First-principles data

Q: What does DFT-r2SCAN give for Sc$_{4}$Bi$_{3}$Te (201) (space group #65)?
A: The specific surface energy is 0.45 J/m2.

Q: What does DFT-r2SCAN give for Ca$_{3}$Pd$_{4}$Si$_{4}$ (011) (space group #71)?
A: The specific surface energy is 1.13 J/m2.

Task: estimate the DFT-PBEsol result for Ba$_{3}$Ti$_{2}$O$_{6}$ (001) (space group #139).
Answer: specific surface energy 0.35 J/m2

Q: What does RPBE give for KZnBi (0001) (space group #187)?
A: The specific surface energy is 0.24 J/m2.

Task: estimate the DFT-r2SCAN result for the (100) surface of V3Te (space group Pm-3n).
Answer: specific surface energy 1.95 J/m2

Q: What does DFT-r2SCAN give for the (110) surface of AgZnGaSe3 (space group Cc)?
A: The specific surface energy is 0.41 J/m2.

Task: estimate the DFT-r2SCAN result for Sr$_{2}$GaSbO$_{6}$ (121) (space group #87) (remark: may be polar).
Answer: specific surface energy 1.36 J/m2

Q: What does r2SCAN+rVV10 give for Pd$_{15}$P$_{2}$ (20$\bar{2}$5) (space group #148)?
A: The specific surface energy is 1.77 J/m2.